First-principles data

* WNi$_2$ in Immm, NSP calculation: r2SCAN formation energy -0.04 eV per atom
* BaCu$_2$TiS$_4$ in P222$_1$: r²SCAN+rVV10 formation energy -1.35 eV per atom
* Sr$_2$CaF$_6$ in Immm: r²SCAN+rVV10 formation energy -4.27 eV per atom
* HgZn$_{34}$PtTe$_{36}$ in Cm: r²SCAN+rVV10 formation energy -0.49 eV per atom
* Ca$_{11}$LaCd$_{10}$As$_9$Se$_9$ in Cm: r²SCAN+rVV10 formation energy -1.34 eV per atom
* inverse Heusler Mn2CoSi in F-43m: r2SCAN formation energy -0.32 eV per atom
* Pb$_8$PtO$_8$ in P-4m2: r²SCAN+rVV10 formation energy -1.04 eV per atom
* TiCrC2 in R-3m: r2SCAN formation energy -0.43 eV per atom
* NbSn$_2$ in I4/mcm: r2SCAN formation energy -0.07 eV per atom
* marcasite-type OsTe$_2$: r²SCAN+rVV10 formation energy -0.15 eV per atom
* Ho2Co2Al in Immm: r2SCAN formation energy -0.32 eV per atom
* Zr$_3$AlGe$_2$Si$_3$ in Cmcm: r2SCAN formation energy -0.65 eV per atom
* Li4ScHf2N5 in P21/c: r2SCAN formation energy -1.49 eV per atom
* AlIrBr$_6$ in C2: r²SCAN+rVV10 formation energy -0.83 eV per atom
* SrTiO$_3$ in R-3c: r2SCAN formation energy -3.45 eV per atom; vs experiment: SrTiO3 (perovskite, Pm-3m): formation enthalpy -397 kcal/mol (298 K)
* CdSc$_5$N$_5$ in P4/mmm: r2SCAN formation energy -1.86 eV per atom